Calculations on the reaction [C5HF6O2]* + HfCl4 → Cl* + [C5HF6O2]HfCl3 at a full inhibitor layer of hexafluoroacetylacetone (enol) (bound by Hhfac + NH2* → C5HO2F6* + NH3; 1.7 per nm²), less one molecule per cell, on a-Si3N4 with an areal density of 4.3 per nm² for NH2 and 4.3 per nm² for NH (1.16 nm² cell) with r²SCAN+rVV10 (remark: not checked against measurements; from a constrained structure, not a true saddle; its edge-sharing tetrahedra may be unusually reactive; one patch of a glass that a learned potential made; other bonds change too; the slab has a lower form) yield an apparent activation energy relative to the separated reactants of 0.24 eV and a transition-state energy relative to the adsorbed state of 2.11 eV.

With r²SCAN+rVV10//rev-vdW-DF2, we obtain for cyclo[CH2CH2CH2CH2CH2CH2]* → cyclo[CH2CH2CH2CH2CH2CH]* + H* on the Al-terminated (100) surface of RuAl (remark: the same calculation in rev-vdW-DF2 missed its lab check) an activation barrier relative to the adsorbed reactant of 1.42 eV and an apparent activation barrier, referenced to the gas-phase reactant of 0.99 eV.

With HSE06 ΔSCF on r²SCAN geometries, we obtain for the Mg-F pair (Mg_Ti–F_O) in anatase titanium(IV) oxide (I4_1/amd) (charge -1, atom: Ti with 5 O at 1.83 to 2.03 Å and 1 F at 2.07 Å, 2.1 Å from the defect) (remark: such values missed their lab check, which had only other elements) a Ti 2p core-level binding energy shift from the defect-free crystal of -0.14 eV.

Calculations on an In atom (neighbours O at 2.12, 2.14, 2.15 and 2.15 Å; H at 1.81 Å; nearest metal In at 3.17 Å; 1.81 Å from the defect) at interstitial H (charge -1; as H on metal; nearest metals In at 1.8 Å, In at 2.0 Å, In at 2.4 Å, In at 3.2 Å and In at 3.6 Å) in amorphous mixed oxide of indium, gallium and zinc in the atomic proportions 4:1:1 with r2SCAN (remark: not checked against measurements; a learned potential made the glass; the structure isn't a minimum in HSE06; usually not the lowest form at this charge; includes a lasting rearrangement of the glass; without the cell's charged background, about 0.2 eV higher per unit of positive charge; with the core hole its sign may differ) yield an initial-state chemical shift of the In 1s binding energy from its mean in the defect-free film of 0.38 eV and an initial-state In 1s core-level binding energy shift relative to the same atom in the defect-free structure of 0.09 eV.

With r²SCAN+rVV10, we obtain for the reaction Zr* + 4 F* + 2 HCl(g) → Zr vacancy + ZrF2Cl2(g) + 2 HF(g) at a top Zr atom (originally bonded to 6 F) on non-crystalline ZrF4 (1.39 nm² cell) (remark: this method missed its lab check on which materials etch; one site of one small amorphous model) an overall reaction energy per atom removed of 3.37 eV.

With r²SCAN + Kubo-Greenwood on PBEsol geometries, we obtain for a random distribution of Al on the Cu sublattice of copper dialuminide (I4/mcm) (11.9 per 100 lattice sites, or 36% of the Cu sites, atoms at rest, averaged over directions) (remark: not checked against measurements; the extrapolation to zero broadening is over 20% unsure) a residual resistivity ρ0 of 10.8 μΩ-cm and a residual resistivity per unit defect concentration of 0.91 μΩ cm per % of sites.

With HSE06, we obtain for Mg on Si's site next to Sn on Si's site in alpha-quartz SiO2 (P3221) (net spin 1 μB at charge -1 and 0 μB at charge -2, in a metastable form at charge -2) (remark: such values missed their lab check) a PL band width W(0 K) for electron capture by the -1 state of 0.67 eV and an emission FWHM at 0 K for hole capture in charge state -2 of 0.52 eV.

Calculations on the reaction CHCHCHCC* + O* → CCHCHCC* + OH* on Mo(111) with RPBE//rev-vdW-DF2 yield an Ea relative to separately adsorbed reactants of 0.77 eV.

With RPBE//rev-vdW-DF2, we obtain for the CH3I adsorbate on the Al/Co-terminated CoAl(110) facet (remark: the same calculation in rev-vdW-DF2 missed its lab check) a chemisorption or physisorption energy (negative if bound) of -0.29 eV and an E_f [CH4(g)/HI(g)/H2(g) reference] of 0.44 eV.

Calculations on an O atom (neighbours Ga at 1.78 Å (which has 3 O), Ga at 1.90 Å (4 O), In at 2.26 Å (5 O); 2.83 Å from the defect) at an O vacancy (charge +2; the missing O was bonded to 1 In, 1 Ga and 2 Zn; nearest metals In at 2.2 Å, Ga at 2.4 Å, Zn at 2.4 Å, Zn at 2.5 Å and In at 3.6 Å) in non-crystalline InGaZnO4 formed by cooling at 270 kelvin per picosecond with r2SCAN (remark: not checked against measurements; a learned potential made the glass; without the cell's charged background, about 0.2 eV higher per unit of positive charge; with the core hole its sign may differ) yield an initial-state chemical shift of the O 1s binding energy from its mean in the defect-free film of 1.04 eV and an initial-state O 1s core-level binding energy shift relative to the same atom in the defect-free structure of 0.64 eV.

Calculations on the gas-phase dissociative ionization e⁻ + SnCl2(NH2)2 → SnCl2(NH2)⁺ + NH2 + 2 e⁻ with CCSD(T)//ωB97X-D3(BJ) (remark: not checked against measurements) yield a thermochemical reaction threshold ΔE(0 K) of 11.10 eV.

With PBEsol, we obtain for an O atom in an interstitial site of the asymmetric 22° (10 -9 -1 7)/(5 -11 6 7) GB in hcp Ru (site ranked 11 of 136 from the most stable by a learned potential, 0.84 solute atoms per nm²) (remark: not checked against measurements; the solute changed the boundary's structure) a segregation energy E_seg, referenced to the lowest-energy site in bulk Ru (negative means segregation is favorable) of -2.15 eV.

Calculations on polar orthorhombic (Pca21) Hf0.5Zr0.5O2 with Y on 6.25% of the cation sites and Ta on 6.25% of the cation sites ((001) film at +2% biaxial strain, one quasi-random Hf14Zr14Y2Ta2O64 cell, single domain, axis 1 the long one and 3 along the polarization as counted from fluorite) with LDA (remark: not checked against measurements) yield a second-order elastic constant C11 of 305 GPa, a second-order elastic constant C22 of 374 GPa, a second-order elastic constant C33 of 344 GPa, a second-order elastic constant C23 of 115 GPa, a second-order elastic constant C13 of 93 GPa and a second-order elastic constant C12 of 104 GPa.

With rev-vdW-DF2, we obtain for Cu(CH3C(O)CHC(CH2)O)(acac)* → Cu(acac)* + CH3C(O)CHC(CH2)O* on the Cu(111) surface (acac: acetylacetonate) (remark: this method puts whole depositions too far uphill) a ΔEr (each adsorbed species calculated separately) of 0.23 eV.

Calculations on slip by 1/2[1-10] on (111) in SiC (F-43m) (in the glide set) with LDA on r²SCAN geometries (remark: not checked against measurements) yield an unstable SFE with out-of-plane relaxation only of 9104 mJ/m².

With HSE06, we obtain for near-interface oxygen vacancy in a-ZrO2/a-SiO2 (0.3 Å into the amorphous ZrO2 from interface 1, at a site bonded to 1 Si + 1 Zr) (remark: one site in one model; shallow levels aren't counted; a lower structure may be missing) an energetically favored charge state with the Fermi level at the top of the valence band of amorphous ZrO2 of 2 e and a charge state of lowest formation energy at the conduction band minimum of amorphous ZrO2 of 0.00 e.